Computed values

When aqueous Si–N hydrolysis of the Si(NH2)2F-NHSiH3 cluster model of SiN_x with water as the attacking species (1 further explicit water, in pure water, associative path) is calculated with DLPNO-CCSD(T)/CBS//B3LYP-D4 plus ωB97M-V/SMD solvation (remark: this method missed its lab check; in ωB97M-V/SMD it lies below a neighboring minimum, so is no barrier from that side), the TS2 free energy referenced to the free reactants (H-transfer step, T = 25 °C) is 46.0 kJ/mol and the Gibbs free energy of TS3 (H transfer) relative to the separated reactants at 25 °C is 47.6 kJ/mol.

We ran ωB97M-V/C-PCM//B3LYP-D4 on Si–Si bond rupture in aqueous medium with HF2⁻ as the etching species (silicon represented by the cluster Si(SiH3)2(OH)–SiH3) (extra explicit waters: 4, etchant: 1 M, mechanism: associative) (remark: this method missed its lab check; no saddle was found, so a constrained structure stands in for it) and found that its ΔG‡ of TS2 (Si–Si scission, 25 °C) measured from the separated reactants is 68.6 kJ/mol.

When the wet-etch reaction in which aqueous OH⁻ breaks the Ge-Ge bond of germanium modeled as a Ge(GeH3)F2-GeH3 cluster (extra explicit waters: 3, etchant: 1 M, mechanism: associative) is calculated with PBE0-D3(BJ)/SMD//B3LYP-D4 (remark: this method missed its lab check; no saddle was found, so a constrained structure stands in for it), the ΔG‡ of TS2 (Ge–Ge scission, 25 °C) measured from the separated reactants is 60.3 kJ/mol.

When Si–Ge bond cleavage in SiH2(GeH3)-GeH3 (SiGe cluster model) by OH⁻ and N(CH3)4⁺ in aqueous solution (with 3 extra water molecules treated explicitly, 1 mol L⁻¹ preassembled etchant, via an associative pathway) is calculated with ωB97M-V/C-PCM//B3LYP-D4 (remark: this method missed its lab check; no saddle was found, so a constrained structure stands in for it), the free energy of the second transition state (Si–Ge bond breaking) relative to the isolated reactants at 25 °C is 17.3 kJ/mol.

When the aqueous-phase hydrolysis of the Si-O linkage by water in the Si(OH)2F-OSi(OH)3 cluster representing SiO2 (3 additional explicit water molecules, pure water, associative mechanism) is calculated with LC-ωPBE-D3(BJ)/SMD//B3LYP-D4 (remark: this method missed its lab check; in ωB97M-V/SMD it lies below a neighboring minimum, so is no barrier from that side), the TS2 free energy referenced to the free reactants (H-transfer step, T = 25 °C) is 38.6 kJ/mol and the Gibbs free energy of TS3 (H transfer) relative to the separated reactants at 25 °C is 46.2 kJ/mol.

We ran LC-ωPBE-D3(BJ)/SMD//B3LYP-D4 on NH3-induced scission of the Si–O linkage of Si(OH)3-OH in the aqueous phase (extra explicit waters: 3, etchant: 1 M, mechanism: associative) (remark: this method missed its lab check; in ωB97M-V/SMD it lies below a neighboring minimum, so is no barrier from that side) and found that its ΔG‡ of TS2 (2 H transfers) measured from the separated reactants at 25 °C is 101.1 kJ/mol and its Gibbs free energy of TS3 (Si-O bond cleavage and H transfer) relative to the separated reactants at 25 °C is 107.8 kJ/mol.

When H3O⁺-promoted Si–O hydrolysis of the PSG cluster model SiF3-OPO(OH)2 in water (extra explicit waters: 3, etchant: 1 M, mechanism: associative) is calculated with PBE0-D3(BJ)/SMD//B3LYP-D4 (remark: this method missed its lab check; in ωB97M-V/SMD it lies below a neighboring minimum, so is no barrier from that side; probably too high, as the hydronium must stay beside the bond), the ΔG‡ of TS2 (2 H transfers) measured from the separated reactants at 25 °C is 4.8 kJ/mol.

When the reaction of H2SO4 with MoO2(OH)–OMoO2OH (model compound for MoO3) that cleaves the Mo–O linkage in aqueous solution (extra explicit H2O: 3, etchant: 1 mol/L, preassociated, pathway: metal binds incoming ligand first) is calculated with ωB97M-V/C-PCM//B3LYP-D4 (remark: this method missed its lab check; no saddle was found, so a constrained structure stands in for it; in ωB97M-V/SMD it lies below a neighboring minimum, so is no barrier from that side; includes the metal's uptake of water; the metal may hold too few waters; forms with a further bridge, which can be much lower, were left out), the free energy of the second transition state (Mo–O bond breaking) relative to the isolated reactants at 25 °C is 27.3 kJ/mol.

We ran r²SCAN-D4/SMD//B3LYP-D4 on the bond-cleaving attack of HF, accompanied by H3PO4, on the Si–N bond of the Si3N4 cluster model Si(OH)3-NHSiH3 in water (with 3 extra water molecules treated explicitly, 1 mol L⁻¹ preassembled etchant, via an associative pathway) (remark: this method missed its lab check; in ωB97M-V/SMD it lies below a neighboring minimum, so is no barrier from that side) and found that its free energy of the second transition state (Si–N bond breaking) relative to the isolated reactants at 25 °C is -11.9 kJ/mol.

When the aqueous reaction Ga(OH)2(H2O)-OSi(OH)3 + HCl (Ga–O cleavage, Ga silicate cluster model) (extra explicit H2O: 3, etchant: 1 mol/L, preassociated, pathway: metal binds incoming ligand first) is calculated with ωB97M-V/SMD//B3LYP-D4 (remark: this method missed its lab check; in ωB97M-V/SMD it lies below a neighboring minimum, so is no barrier from that side; includes the metal's uptake of water; the metal may hold too few waters; forms with a further bridge, which can be much lower, were left out), the TS2 free energy referenced to the free reactants (H-transfer step, T = 25 °C) is -26.2 kJ/mol.

When B-O bond breaking by aqueous HF etchant in a B(OH)F-OSi(OH)3 cluster model of BSG (borosilicate glass) (extra explicit waters: 3, etchant: 1 M, mechanism: associative) is calculated with ωB97M-V/SMD//B3LYP-D4 (remark: this method missed its lab check; in ωB97M-V/SMD it lies below a neighboring minimum, so is no barrier from that side), the TS2 free energy referenced to the free reactants (H-transfer step, T = 25 °C) is 5.8 kJ/mol.

When the aqueous cleavage of the Mo-O bond of MoO2(OH)-OMoO2OH (a cluster model of MoO3) by Cl⁻ (3 further explicit waters, etchant at 1 mol/L, a path on which the metal first binds the new group) is calculated with r²SCAN-D4/SMD//B3LYP-D4 (remark: this method missed its lab check; the vibrations don't confirm a saddle; includes the metal's uptake of water; the metal may hold too few waters; forms with a further bridge, which can be much lower, were left out), the free energy of the second transition state (Mo–O bond breaking) relative to the isolated reactants at 25 °C is -1.6 kJ/mol.

We ran ωB97M-V/C-PCM//B3LYP-D4 on the aqueous-phase peracetic acid oxidation of the Si-Ge bond in a Si(OH)3-GeH3 cluster representing SiGe (stepwise oxidative pathway, 1 M etchant, 3 added explicit waters) (remark: this method missed its lab check; in ωB97M-V/SMD it lies below a neighboring minimum, so is no barrier from that side) and found that its TS2 free energy referenced to the free reactants (H-transfer step, T = 25 °C) is 64.3 kJ/mol.

We ran PBE0-D3(BJ)/SMD//B3LYP-D4 on the reaction in which HF cleaves the Hf–N bond of Hf(OH)3-NHHf(OH)3, a model fragment of an oxidised hafnium nitride surface, in an aqueous medium (with 3 extra explicit water molecules and 1 M etchant, route where the new group first attaches to the metal) (remark: this method missed its lab check; no saddle was found, so a constrained structure stands in for it; includes the metal's uptake of water; the metal may hold too few waters; forms with a further bridge, which can be much lower, were left out) and found that its free energy of the second transition state (Hf–N bond breaking) relative to the isolated reactants at 25 °C is -124.2 kJ/mol.

When the aqueous cleavage of the Si-O bond of Si(CH=CH2)(OH)2-OSiH3 (a cluster model of a low-k film or a silane's monolayer) by HF (extra explicit waters: 3, etchant: 1 M, mechanism: associative) is calculated with ωB97M-V/SMD//B3LYP-D4 (remark: this method missed its lab check; in ωB97M-V/SMD it lies below a neighboring minimum, so is no barrier from that side), the TS2 free energy referenced to the free reactants (H-transfer step, T = 25 °C) is 44.2 kJ/mol and the TS3 free energy vs. free reactants (Si-O bond rupture, 25 °C) is 38.0 kJ/mol.

When the reaction of H3PO4 with B(OH)2–OB(OH)2 (model compound for B2O3) that cleaves the B–O linkage in aqueous solution (extra explicit waters: 3, etchant: 1 M, mechanism: associative) is calculated with LC-ωPBE-D3(BJ)/SMD//B3LYP-D4 (remark: this method missed its lab check; in ωB97M-V/SMD it lies below a neighboring minimum, so is no barrier from that side), the TS2 free energy referenced to the free reactants (H-transfer step, T = 25 °C) is 39.6 kJ/mol.